Simulation summary

clean (110) facet of W, reaction Ru(EtCp)2 → C14H17Ru* + H* (by C-H scission; Ru(EtCp)2 = bis(ethylcyclopentadienyl)ruthenium), surface cell area 1.13 nm², p = 10 Pa / transition-state theory on optB88-vdW//r2SCAN+rVV10 (remark: r2SCAN+rVV10 missed its lab check on sticking probabilities; crowded by its periodic images; the adsorbed molecule has a nearly broken bond) / Arrhenius activation energy of the reaction from the adsorbed state at 250 °C 0.33 eV / log10(k/s⁻¹) from the adsorbed state at 250 °C 10.1
gaseous CH3CH(CH3)CH2CH(CH3)CH3 / PBE0-D3(BJ) / molecular dipole moment 0.12 D / highest occupied molecular orbital energy -8.55 eV / theoretical HOMO-LUMO gap 8.39 eV / zero-point vibrational energy (ZPVE) 569.2 kJ/mol / S_m° (T = 298 K) 384 J/(mol K)
Co native oxide surface model: wurtzite CoO(0001), 5.7 OH/nm², all bridging, HfCl4 adsorbed on a full inhibitor layer of aniline (bound by aniline + OH* → C6H6N* + H2O; 3.6 per nm²), less one molecule per cell,, surface cell area 1.40 nm², p = 10 Pa / transition-state theory on r2SCAN+rVV10 (remark: not checked against measurements; with estimated vibrations) / base-10 logarithm of the equilibrium fractional coverage of the intact adsorbate at 250 °C, without reactions 0.0
cubic ZnSe, P at an interstitial site / r2SCAN with HSE06 band edges + a polaron self-interaction correction (remark: a lower state may be missing; a charge may not be stable) / zero-phonon line for electron capture in charge state 0 0.77 eV / Franck–Condon relaxation energy on electron trapping by the 0 charge state 0.37 eV / mean phonon energy of the q → q − 1 electron-capture transition with q = 0 26 meV / lower-bound Huang-Rhys factor for capture of an electron by the defect with charge 0 14.6 / classical barrier for electron capture by multiphonon emission at a center of charge 0 0.11 eV / free-to-bound emission linewidth at 300 K (electron capture in charge state 0) 0.34 eV
hydroxylated monoclinic HfO2(-111), with 2.3 terminal OH and 2.3 bridging OH per nm², C atom (in C5HF6O2; bonded to 3 F and C; one of 2 alike) of reacted hexafluoroacetylacetone (enol) (split into C5HF6O2 (on Hf) and H (on O)), coverage 0.76 per nm² / r2SCAN ΔSCF on r2SCAN+rVV10 geometries (remark: its lab check passed, but had no case like this; other products may be lower) / C 1s XPS binding energy referred to the vacuum level of the surface before adsorption and calibrated to a single measured peak 297.54 eV
InSb (F-43m), slip by 1/6[11-2] on (111), in the glide set, under 3% tensile strain along the plane's normal, counting the work against that constant stress / DFT-r2SCAN / slip vector magnitude 2.676 Å
gas-phase reaction Pt(CO)3(PH3) → Pt(CO)3 + PH3 / CCSD(T)//PBE0-D3(BJ) (remark: not checked against measurements) / reaction enthalpy for bond cleavage at 298 K 58.4 kJ/mol
the aqueous conversion of [Ti(C3H2O4)(OH)3(H2O)]⁻ (distorted octahedral, singlet, ligand bound by 2 carboxyl O) to [TiO(C3H2O4)(OH)(H2O)]⁻ (square pyramidal, singlet, ligand bound by 2 carboxyl O), balanced by liquid water; ligand, in any protonation state: malonate / r2SCAN-D4/SMD//B3LYP-D4 with no outer waters (remark: not checked against measurements) / Gibbs energy change under standard-state conditions at 25 °C 9.8 kJ/mol